formula; system; functional; remark; relative energy of the identically strained bulk counterpart (unstrained monoclinic P21/c bulk taken as zero) [meV per cation]
a free-standing (100) film of 8 cation layers cut from tetragonal (P42/nmc) HfO2; indexed on a 3.6 × 3.6 × 5.2 Å cell, at +3% biaxial strain, bare; r2SCAN+rVV10; not checked against measurements; 179.9